| Compound | Case | Method | Remark | ¹¹⁵In Fermi contact hyperfine coupling [MHz] | ¹¹⁵In A-tensor principal value (smallest by absolute value) [MHz] | Principal value of A(¹¹⁵In) with the second-largest magnitude [MHz] | ¹¹⁵In hyperfine coupling tensor principal component (largest in magnitude) [MHz] |
|---|---|---|---|---|---|---|---|
| amorphous oxide with a metal composition of In:Ga:Zn = 1:1:4 | In atom (neighbours O at 2.01, 2.09, 2.17, 2.20 and 2.22 Å; nearest metal Zn at 2.67 Å; 4.36 Å from the defect) at an O vacancy (charge +1; the missing O was bonded to 1 Ga and 3 Zn; nearest metals Ga at 1.7 Å, Zn at 1.7 Å, Zn at 2.2 Å, Zn at 2.6 Å and Zn at 2.9 Å) | r2SCAN | not checked against measurements; a learned potential made the glass; this method's Ga and In couplings were 30 to 70% too small in two measured radicals; the isotropic part lacks core polarization; this form is never the stable one in HSE06 | 40.5 | 39.3 | 39.5 | 42.8 |
| amorphous InGaZnO4 (cooled at 270 K/ps) | In atom (neighbours O at 2.09, 2.15, 2.18, 2.36, 2.36 and 2.41 Å; nearest metal Zn at 2.93 Å; 5.06 Å from the defect) at an O vacancy holding one H (charge 0; as H on metal; the missing O was bonded to 1 In, 1 Ga and 2 Zn; nearest metals Ga at 1.8 Å, Zn at 2.1 Å, In at 2.4 Å, Zn at 2.6 Å and Ga at 2.6 Å) | HSE06 on r²SCAN geometries | not checked against measurements; a learned potential made the glass; this method's Ga and In couplings were 30 to 70% too small in two measured radicals; the isotropic part lacks core polarization; this form is never the stable one in HSE06 | 34.1 | 32.8 | 33.0 | 36.3 |
| amorphous In-Ga-Zn oxide (In:Ga:Zn = 1:1:2) | In atom (neighbours O at 2.08, 2.12, 2.12, 2.15 and 2.53 Å; nearest metal Ga at 3.07 Å; 4.18 Å from the defect) at an O vacancy (charge +1; the missing O was bonded to 1 In, 1 Ga and 2 Zn; nearest metals Zn at 1.9 Å, Zn at 1.9 Å, In at 2.2 Å, Ga at 2.9 Å and Ga at 3.6 Å) | LAK on r²SCAN geometries | not checked against measurements; a learned potential made the glass; it may ionize in a larger cell; the isotropic part lacks core polarization; this form is never the stable one in HSE06 | 75.0 | 74.0 | 74.0 | 76.0 |
| indium gallium oxide (amorphous, 1 In per 5 Ga) | In atom (neighbours O at 2.05, 2.10, 2.12, 2.18 and 2.27 Å; nearest metal Ga at 3.00 Å; 4.24 Å from the defect) at an O vacancy (charge +1; the missing O was bonded to 3 Ga; nearest metals Ga at 1.8 Å, Ga at 2.2 Å, Ga at 2.4 Å, Ga at 3.4 Å and Ga at 3.5 Å) | r2SCAN | not checked against measurements; a learned potential made the glass; this method's Ga and In couplings were 30 to 70% too small in two measured radicals; the isotropic part lacks core polarization; this form is never the stable one in HSE06 | -15.8 | -15.4 | -15.8 | -16.2 |
| indium zinc oxide (amorphous, 1 In per 1 Zn) | In atom (neighbours O at 2.11, 2.15, 2.26, 2.31 and 2.38 Å; nearest metal Zn at 2.92 Å; 5.19 Å from the defect) with the most spin in its sphere at an O vacancy holding one H (charge 0; as H on metal; the missing O was bonded to 2 In and 2 Zn; nearest metals In at 2.0 Å, Zn at 2.1 Å, In at 2.2 Å, Zn at 2.3 Å and Zn at 3.0 Å) | HSE06 on r²SCAN geometries | not checked against measurements; a learned potential made the glass; it may ionize in a larger cell; this method's Ga and In couplings were 30 to 70% too small in two measured radicals; the isotropic part lacks core polarization; this form is never the stable one in HSE06 | 2131 | 2055 | 2060 | 2279 |
| amorphous oxide with a metal composition of In:Ga:Zn = 10:1:1 | In atom (neighbours O at 2.10, 2.10, 2.10 and 2.10 Å; nearest metal Ga at 3.26 Å; 3.96 Å from the defect) at an O vacancy holding one H (charge 0; as H on metal; the missing O was bonded to 3 In; nearest metals In at 2.1 Å, In at 2.1 Å, In at 3.1 Å, In at 3.7 Å and Ga at 3.7 Å) | LAK on r²SCAN geometries | not checked against measurements; a learned potential made the glass; it may ionize in a larger cell; the isotropic part lacks core polarization; this form is never the stable one in HSE06 | 141 | 140 | 141 | 144 |
| amorphous oxide with a metal composition of In:Ga:Zn = 1:2:1 | In atom (neighbours O at 2.09, 2.14, 2.20, 2.24, 2.24 and 2.34 Å; nearest metal Ga at 2.95 Å; 4.74 Å from the defect) at an O vacancy (charge +1; the missing O was bonded to 1 In, 1 Ga and 1 Zn; nearest metals Ga at 1.9 Å, Zn at 2.0 Å, In at 2.6 Å, In at 3.1 Å and Ga at 3.4 Å) | HSE06 on r²SCAN geometries | not checked against measurements; a learned potential made the glass; this method's Ga and In couplings were 30 to 70% too small in two measured radicals; the isotropic part lacks core polarization; this form is never the stable one in HSE06 | 123 | 120 | 120 | 127 |
| amorphous oxide with a metal composition of In:Ga:Zn = 1:3:6 | In atom (neighbours O at 2.07, 2.11, 2.20, 2.21, 2.26 and 2.32 Å; nearest metal Ga at 2.94 Å; 3.72 Å from the defect) at an O vacancy (charge +1; the missing O was bonded to 2 Ga and 1 Zn; nearest metals Ga at 1.5 Å, Ga at 1.6 Å, Zn at 3.0 Å, Zn at 3.1 Å and Zn at 3.5 Å) | LAK on r²SCAN geometries | not checked against measurements; a learned potential made the glass; the isotropic part lacks core polarization; this form is never the stable one in HSE06 | 44.9 | 43.2 | 43.6 | 47.9 |
| indium gallium oxide (amorphous, 2 In per 1 Ga) | In atom (neighbours O at 2.11, 2.19, 2.21, 2.23, 2.25, 2.28 and 2.51 Å; nearest metal Ga at 3.02 Å; 3.18 Å from the defect) at interstitial H (charge 0; as H on metal; nearest metals In at 2.1 Å, Ga at 2.7 Å, In at 2.8 Å, In at 3.2 Å and Ga at 3.2 Å) | r2SCAN | a learned potential made the glass; the structure isn't a minimum in HSE06; this method's Ga and In couplings were 30 to 70% too small in two measured radicals; the isotropic part lacks core polarization; this form is never the stable one in HSE06 | -32.8 | -32.1 | -32.7 | -33.4 |
| indium gallium oxide (amorphous, 1 In per 2 Ga) | In atom (neighbours O at 2.09, 2.15, 2.18 and 2.20 Å; nearest metal Ga at 3.23 Å; 1.9 Å from the defect) with the most spin in its sphere at an O vacancy (charge +1; the missing O was bonded to 1 In and 2 Ga; nearest metals In at 1.9 Å, Ga at 1.9 Å, Ga at 2.3 Å, Ga at 3.1 Å and Ga at 3.7 Å) | r2SCAN | not checked against measurements; a learned potential made the glass; this method's Ga and In couplings were 30 to 70% too small in two measured radicals; the isotropic part lacks core polarization; this form is never the stable one in HSE06 | 2241 | 2177 | 2183 | 2363 |
| amorphous In-Ga-Zn oxide (In:Ga:Zn = 1:4:1) | In atom (neighbours O at 2.07, 2.08, 2.12, 2.20 and 2.31 Å; nearest metal Zn at 2.89 Å; 4.87 Å from the defect) at an O vacancy (charge +1; the missing O was bonded to 1 In and 2 Ga; nearest metals Ga at 1.7 Å, In at 2.2 Å, Ga at 2.7 Å, In at 3.4 Å and Ga at 3.4 Å) | LAK on r²SCAN geometries | not checked against measurements; a learned potential made the glass; the isotropic part lacks core polarization; this form is never the stable one in HSE06 | 71.2 | 70.4 | 70.6 | 72.6 |
| amorphous oxide with a metal composition of In:Ga:Zn = 1:3:2 | In atom (neighbours O at 2.08, 2.13, 2.18, 2.20 and 2.22 Å; nearest metal Zn at 3.04 Å; 3.1 Å from the defect) at interstitial H (charge 0; as H on metal; nearest metals In at 2.2 Å, Ga at 2.7 Å, Ga at 2.9 Å, Zn at 3.0 Å and Zn at 3.0 Å) | LAK on r²SCAN geometries | a learned potential made the glass; the isotropic part lacks core polarization; this form is never the stable one in HSE06 | -24.9 | -24.2 | -24.5 | -25.9 |
| indium zinc oxide (amorphous, 2 In per 1 Zn) | In atom (neighbours O at 2.08, 2.10, 2.13, 2.18 and 2.23 Å; nearest metal In at 3.12 Å; 4.67 Å from the defect) at an O vacancy (charge +1; the missing O was bonded to 3 In; nearest metals In at 1.5 Å, In at 1.9 Å, In at 3.4 Å, Zn at 3.5 Å and In at 3.5 Å) | LAK on r²SCAN geometries | not checked against measurements; a learned potential made the glass; it may ionize in a larger cell; the isotropic part lacks core polarization; this form is never the stable one in HSE06 | 99.0 | 96.0 | 97.0 | 104 |
| indium zinc oxide (amorphous, 1 In per 2 Zn) | In atom (neighbours O at 2.06, 2.13, 2.18, 2.32 and 2.43 Å; nearest metal In at 3.18 Å; 6.34 Å from the defect) at an O vacancy (charge +1; the missing O was bonded to 1 In and 3 Zn; nearest metals Zn at 1.7 Å, In at 1.8 Å, Zn at 2.2 Å, Zn at 2.7 Å and In at 3.2 Å) | LAK on r²SCAN geometries | not checked against measurements; a learned potential made the glass; it may ionize in a larger cell; the isotropic part lacks core polarization; this form is never the stable one in HSE06 | 52.4 | 52.1 | 52.3 | 52.8 |
| amorphous oxide with a metal composition of In:Ga:Zn = 4:2:3 | In atom (neighbours O at 2.02, 2.06, 2.07 and 2.19 Å; nearest metal In at 3.14 Å; 4.83 Å from the defect) at an O vacancy (charge +1; the missing O was bonded to 1 In, 1 Ga and 1 Zn; nearest metals In at 1.5 Å, Zn at 2.1 Å, Zn at 2.8 Å, Ga at 3.2 Å and Ga at 3.4 Å) | r2SCAN | not checked against measurements; a learned potential made the glass; this method's Ga and In couplings were 30 to 70% too small in two measured radicals; the isotropic part lacks core polarization; this form is never the stable one in HSE06 | 131 | 127 | 128 | 139 |
| amorphous oxide with a metal composition of In:Ga:Zn = 3:1:1 | In atom (neighbours O at 2.04, 2.06, 2.11 and 2.18 Å; nearest metal Ga at 3.06 Å; 2.29 Å from the defect) at an O vacancy (charge +1; the missing O was bonded to 2 In, 1 Ga and 1 Zn; nearest metals Ga at 1.6 Å, In at 2.2 Å, In at 2.3 Å, Zn at 2.6 Å and Ga at 3.2 Å) | LAK on r²SCAN geometries | not checked against measurements; a learned potential made the glass; the structure isn't a minimum in HSE06; it may ionize in a larger cell; the isotropic part lacks core polarization; this form is never the stable one in HSE06 | 171 | 163 | 165 | 183 |
| indium zinc oxide (amorphous, 5 In per 1 Zn) | In atom (neighbours O at 2.10, 2.15, 2.16, 2.16 and 2.19 Å; nearest metal In at 2.93 Å; 2.15 Å from the defect) at an O vacancy (charge +1; the missing O was bonded to 4 In; nearest metals In at 1.9 Å, In at 2.1 Å, In at 2.4 Å, In at 2.9 Å and In at 3.7 Å) | r2SCAN | not checked against measurements; a learned potential made the glass; it may ionize in a larger cell; this method's Ga and In couplings were 30 to 70% too small in two measured radicals; the isotropic part lacks core polarization; this form is never the stable one in HSE06 | 477 | 451 | 455 | 525 |
| amorphous oxide with a metal composition of In:Ga:Zn = 5:1:6 | In atom (neighbours O at 2.08, 2.11, 2.14, 2.17 and 2.20 Å; nearest metal Zn at 3.06 Å; 4.86 Å from the defect) at an O vacancy holding one H (charge 0; as H on metal; the missing O was bonded to 2 In and 2 Zn; nearest metals In at 2.0 Å, Zn at 2.0 Å, In at 2.2 Å, Zn at 2.7 Å and Ga at 3.6 Å) | HSE06 on r²SCAN geometries | not checked against measurements; a learned potential made the glass; this method's Ga and In couplings were 30 to 70% too small in two measured radicals; the isotropic part lacks core polarization; this form is never the stable one in HSE06 | 30.0 | 28.7 | 28.7 | 32.5 |
| amorphous oxide with a metal composition of In:Ga:Zn = 2:1:3 | In atom (neighbours O at 2.08, 2.12, 2.15, 2.22 and 2.23 Å; nearest metal Ga at 3.13 Å; 4.61 Å from the defect) at an O vacancy (charge +1; the missing O was bonded to 1 Ga and 2 Zn; nearest metals Ga at 1.7 Å, Zn at 2.0 Å, Zn at 2.1 Å, Zn at 3.0 Å and Ga at 3.5 Å) | HSE06 on r²SCAN geometries | not checked against measurements; a learned potential made the glass; this method's Ga and In couplings were 30 to 70% too small in two measured radicals; the isotropic part lacks core polarization; this form is never the stable one in HSE06 | 71.7 | 69.3 | 69.6 | 76.3 |
| amorphous In-Zn oxide (In:Zn = 1:5) | In atom (neighbours O at 2.11, 2.12, 2.17, 2.20 and 2.26 Å; nearest metal In at 3.10 Å; 5.67 Å from the defect) at an O vacancy (charge +1; the missing O was bonded to 3 In; nearest metals In at 1.9 Å, In at 2.2 Å, In at 2.9 Å, Zn at 3.1 Å and Zn at 3.2 Å) | HSE06 on r²SCAN geometries | not checked against measurements; a learned potential made the glass; it may ionize in a larger cell; this method's Ga and In couplings were 30 to 70% too small in two measured radicals; the isotropic part lacks core polarization; this form is never the stable one in HSE06 | 21.9 | 21.8 | 21.8 | 22.1 |
| amorphous oxide with a metal composition of In:Ga:Zn = 3:1:2 | In atom (neighbours O at 2.13, 2.13, 2.20, 2.24, 2.25 and 2.26 Å; nearest metal Zn at 2.92 Å; 3.12 Å from the defect) at interstitial H (charge 0; as H on metal; nearest metals In at 2.4 Å, Zn at 2.7 Å, Zn at 2.8 Å, Zn at 3.0 Å and In at 3.1 Å) | LAK on r²SCAN geometries | a learned potential made the glass; the structure isn't a minimum in HSE06; the isotropic part lacks core polarization; this form is never the stable one in HSE06 | -28.7 | -27.9 | -28.4 | -29.8 |
| amorphous oxide with a metal composition of In:Ga:Zn = 2:1:1 | In atom (neighbours O at 2.01, 2.07, 2.12, 2.25 and 2.29 Å; nearest metal Zn at 3.10 Å; 1.98 Å from the defect) at an O vacancy (charge +1; the missing O was bonded to 3 In and 1 Ga; nearest metals In at 1.9 Å, In at 2.0 Å, Ga at 2.4 Å, In at 2.8 Å and Zn at 3.3 Å) | LAK on r²SCAN geometries | not checked against measurements; a learned potential made the glass; it may ionize in a larger cell; the isotropic part lacks core polarization; this form is never the stable one in HSE06 | 209 | 188 | 191 | 249 |
| amorphous oxide with a metal composition of In:Ga:Zn = 2:3:1 | In atom (neighbours O at 2.02, 2.06, 2.07 and 2.09 Å; nearest metal In at 3.19 Å; 2.45 Å from the defect) at an O vacancy (charge +1; the missing O was bonded to 2 In and 2 Ga; nearest metals Ga at 1.8 Å, Ga at 2.1 Å, In at 2.2 Å, In at 2.5 Å and Zn at 3.3 Å) | HSE06 on r²SCAN geometries | not checked against measurements; a learned potential made the glass; this method's Ga and In couplings were 30 to 70% too small in two measured radicals; the isotropic part lacks core polarization; this form is never the stable one in HSE06 | 185 | 173 | 175 | 207 |
| amorphous oxide with a metal composition of In:Ga:Zn = 2:1:2 | In atom (neighbours O at 2.12, 2.16, 2.18, 2.19, 2.19 and 2.51 Å; nearest metal Zn at 2.99 Å; 3.95 Å from the defect) at an O vacancy holding one H (charge 0; as H on metal; the missing O was bonded to 2 In and 1 Ga; nearest metals Ga at 1.6 Å, In at 1.8 Å, In at 3.2 Å, Ga at 3.2 Å and Zn at 3.5 Å) | HSE06 on r²SCAN geometries | not checked against measurements; a learned potential made the glass; this method's Ga and In couplings were 30 to 70% too small in two measured radicals; the isotropic part lacks core polarization; this form is never the stable one in HSE06 | -33.6 | -32.8 | -33.2 | -34.8 |